Computed values

At the r²SCAN level, neutral Se on the Ag site (Se_Ag) (site 2 of 2) in Rb2Ag2ZrSe2Te2 (C2, No. 5) (supercell size: 36 atoms, reference: pure elements) shows a formation energy of 1.36 eV.
At the HSE06 level, a neutral N monovacancy (V_N) (next to 4 Ga) in Ga5AlN6 (C222, No. 21) (supercell size: 24 atoms, reference: pure elements) (remark: doubtful: it includes the strain energy of another functional's geometry) shows a formation energy of 3.98 eV.
At the PBEsol level, neutral interstitial Ge (Ge_i) in Y6ZnGeN8 (P-42m, No. 111) (supercell size: 32 atoms, reference: pure elements) shows a formation energy of -0.46 eV.
At the PET-MAD-S 1.6 (machine-learned potential) level, a neutral Mo vacancy in Ti6MoCu (I4/mmm) (32-atom cell, from the pure elements) shows a formation energy of 1.28 eV.
At the HSE06 level, a neutral Hf interstitial in Hf3GaC (Cmcm) (30-atom cell, from the pure elements) (remark: doubtful: it includes the strain energy of another functional's geometry) shows a formation energy of 6.22 eV.
According to LDA, neutral interstitial Tl (Tl_i) in CsNaTlBi (R3m, No. 160) (supercell size: 32 atoms, reference: pure elements) (remark: doubtful: it includes the strain energy of another functional's geometry) has a formation energy of 0.46 eV.
At the r²SCAN level, a neutral Sn monovacancy (V_Sn) (next to 1 Si and 3 Sn) in ordered Sn0.375Si0.625 (P3m1, No. 156) (32-atom supercell, Sn-rich conditions) shows a formation energy of 0.24 eV.
At the r²SCAN level, neutral Se on the Te site (Se_Te) (site 7 of 7) in ordered Hg0.125Zn0.875Se0.125Te0.875 (Pm, No. 6) (supercell size: 32 atoms, reference: pure elements) shows a formation energy of -0.28 eV.
At the PET-OMat-S (machine-learned potential) level, a neutral Ga monovacancy (V_Ga) in W2GaSi3 (P4mm, No. 99) (supercell size: 24 atoms, reference: pure elements) shows a formation energy of 2.31 eV.
According to r²SCAN, neutral interstitial Ga (Ga_i) in ordered In0.5Ga0.5P0.375As0.625 (P3m1, No. 156) (supercell size: 48 atoms, reference: pure elements) has a formation energy of 2.29 eV.
At the r²SCAN level, a neutral I monovacancy (V_I) (site 1 of 4) in CdI3 (C2, No. 5) (32-atom supercell, Cd-rich conditions) shows a formation energy of 1.25 eV.
According to r²SCAN, neutral interstitial O (O_i) in Ti2PtAl3 (Imma, No. 74) (supercell size: 24 atoms, reference: pure elements) has a formation energy of -2.52 eV.
At the PBEsol level, neutral Ga on the Co site (Ga_Co) in Sc3RuCo2Ga3 (P31m, No. 157) (supercell size: 27 atoms, reference: pure elements) shows a formation energy of -0.76 eV.
According to mBEEF, a neutral In-on-Ir antisite in Ti2Ir2In (P4/mbm) (40-atom cell, from the pure elements) (remark: doubtful: it includes the strain energy of another functional's geometry) has a formation energy of 1.26 eV.
At the r²SCAN level, a neutral C monovacancy (V_C) (next to 2 Nb, 3 Ta and 1 Ti) in Ta3Nb2TiC6 (P-1, No. 2) (supercell size: 24 atoms, reference: pure elements) shows a formation energy of 0.69 eV.
At the PBEsol level, neutral interstitial B (B_i) in Ba2SrPt7B2 (C2/m, No. 12) (supercell size: 36 atoms, reference: pure elements) shows a formation energy of 1.40 eV.
At the PBEsol level, neutral Zn on the Mg site (Zn_Mg) in MgIrZn (C2/m, No. 12) (supercell size: 36 atoms, reference: pure elements) shows a formation energy of 0.80 eV.
According to PET-OMat-S (machine-learned potential), a neutral Ca vacancy in CaPdNiAl5 (Imm2) (32-atom cell, from the pure elements) has a formation energy of 3.07 eV.
According to SCAN, a neutral Cd monovacancy (V_Cd) (site 5 of 6) in Cd6SSe3Te2 (Pm, No. 6) (supercell size: 24 atoms, reference: pure elements) (remark: doubtful: it includes the strain energy of another functional's geometry) has a formation energy of 3.31 eV.
At the rev-vdW-DF2 level, a neutral Pt monovacancy (V_Pt) in SrMgPt2Sn (I-4m2, No. 119) (supercell size: 25 atoms, reference: pure elements) (remark: doubtful: it includes the strain energy of another functional's geometry) shows a formation energy of 1.87 eV.
At the PET-MAD-S 1.6 (machine-learned potential) level, neutral interstitial H (H_i) in VRh6Al (P4/mmm, No. 123) (supercell size: 32 atoms, reference: pure elements) shows a formation energy of 0.14 eV.
According to vdW-DF-cx, a neutral Sb monovacancy (V_Sb) (site 3 of 4) in Bi2Sb4S2Te7 (P3m1, No. 156) (supercell size: 45 atoms, reference: pure elements) (remark: doubtful: it includes the strain energy of another functional's geometry) has a formation energy of 1.68 eV.
At the MACE-MPA-0 (machine-learned potential) level, neutral interstitial Ar (Ar_i) in NbVI6 (P-31m, No. 162) (supercell size: 24 atoms, reference: pure elements) (remark: doubtful: it includes the strain energy of another functional's geometry) shows a formation energy of 1.12 eV.
At the PET-MAD-S 1.6 (machine-learned potential) level, neutral Au on the Pd site (Au_Pd) in PdAuIn4 (P4/mmm, No. 123) (supercell size: 24 atoms, reference: pure elements) shows a formation energy of 0.58 eV.
At the r2SCAN+rVV10 level, a neutral H monovacancy (V_H) (site 2 of 3) in MnC6N6H8O2 (C2/m, No. 12) (supercell size: 46 atoms, reference: pure elements) shows a formation energy of 1.30 eV.
At the HSE06+D3(BJ) level, a neutral Ti monovacancy (V_Ti) in ordered TiCl1.5Br1.5 (P-62m, No. 189) (supercell size: 24 atoms, reference: pure elements) (remark: doubtful: it includes the strain energy of another functional's geometry) shows a formation energy of 3.54 eV.
According to r²SCAN, a neutral Hf vacancy in HfTiN2 (P63/mmc) (32-atom cell, from the pure elements) (remark: doubtful) has a formation energy of 3.88 eV.
At the PBEsol level, a neutral Sc vacancy (site 2 of 2) in Sc2GaAl2N5 (R3m) (40-atom cell, from the pure elements) (remark: doubtful) shows a formation energy of 8.72 eV.
At the r²SCAN level, a neutral Sc monovacancy (V_Sc) (next to 8 Mg and 4 Sc) in Mg3Sc4Hf (P4/mmm, No. 123) (supercell size: 32 atoms, reference: pure elements) shows a formation energy of 1.61 eV.
At the r2SCAN+D3(BJ)-ATM level, a neutral Cu monovacancy (V_Cu) in Rh3Cu (C2/m, No. 12) (32-atom supercell, Cu-rich conditions) shows a formation energy of 1.59 eV.
At the r²SCAN level, a neutral Ba monovacancy (V_Ba) in Ba2Sr8Mg (P4/mmm, No. 123) (supercell size: 33 atoms, reference: pure elements) shows a formation energy of 1.13 eV.
At the r²SCAN level, a neutral vanadium monovacancy (v_V) in Ti3VC2N2 (P4/mmm, No. 123) (supercell size: 32 atoms, reference: pure elements) shows a formation energy of 4.63 eV.